Simulation summary

* trigonal ScGe₂SbS₅ (P3m1, No. 156), sheet, 1-layer-thick film: rev-vdW-DF2 energy of cleavage 0.37 J/m²